Computed values

Q: What does r2SCAN give for FeB-type zirconium monogermanide(001) surface (top layer Zr, then Ge)?
A: The surface energy γ is 1.41 J m-2.

Task: estimate the r²SCAN+rVV10 result for the (100) surface of C28H28CdCl2N8 (P-1) (ending in half a plane of H over CH, CH (out of C2H3Cl), C (out of 3 C), H, C, CH, 2 C (out of 3 C), CH2Cl (out of C2H3Cl), H, H, H, C2N2, half a plane of H and H).
Answer: surface energy γ 0.20 J m-2

Task: estimate the r²SCAN+rVV10 result for ScPSe<sub>2</sub>S<sub>2</sub>(011) surface (P-1, no. 2) (top layer Se, then S, P and Sc).
Answer: surface energy γ 0.19 J m-2

Q: What does r2SCAN give for Ba(ClO<sub>4</sub>)<sub>2</sub>·3H<sub>2</sub>O(10-12) surface (P6<sub>3</sub>/m, no. 176) (top layer O (out of OH<sub>2</sub>), then OH (out of ClO<sub>3</sub>H), ClO<sub>2</sub> (out of ClO<sub>3</sub>H), O, 2 O, 2 H (out of OH<sub>2</sub>) and Cl)?
A: The surface energy γ is 0.19 J m-2.

Task: estimate the r2SCAN result for HoFe2Ge2 (103) (I4/mmm, no. 139) (Fe termination above Ge).
Answer: surface energy γ 1.26 J m-2

Q: What does r2SCAN give for Zr<sub>2</sub>TiAg(100) surface (P4/mmm, no. 123) (top layer a half layer of TiAg, then 2 Zr)?
A: The surface energy γ is 1.81 J m-2.

Q: What does r2SCAN give for the (110) surface of chalcopyrite ZnGeP2 (I-42d) (ending in ZnGeP2 over ZnGeP2)?
A: The surface energy γ is 0.89 J m-2.

Task: estimate the r2SCAN result for oP10-chromium tetraboride(100) surface (top layer a half layer of Cr, then B).
Answer: surface energy γ 4.00 J m-2